Calculated properties

tungsten trioxide [P2₁/c, #14], +3.6% shear strain between [001] and [010]
functional: PBEsol
energy relative to the unstrained structure: 2.110 meV atom⁻¹
shear stress σ_s: 1.398 GPa